* Rb2PaPuO6 in P4/mmm: r2SCAN+U atomic volume 16 Å³/atom
* Sr2PdZn4Ga3 in P-4m2: DFT (r2SCAN) atomic volume 20 Å³/atom
* NdNi2In in Pmma: DFT (r2SCAN) atomic volume 19 Å³/atom
* Ca3Rh3Zn8 in Immm: DFT (r2SCAN) atomic volume 18 Å³/atom